an N vacancy near the interface of Si3N4 on the polar faces of GaN, 1.2 Å into the amorphous Si3N4 from interface 1, the Ga face, (0001), of GaN against Si3N4 by TASK (remark: one site in one model; one charge is only metastable; the glass itself may hold the carrier; the same calculation in HSE06 missed its lab check) => E_t − E_v (+3/+1), GaN 0.30 eV, E_t − E_v (+2/+1), GaN -0.02 eV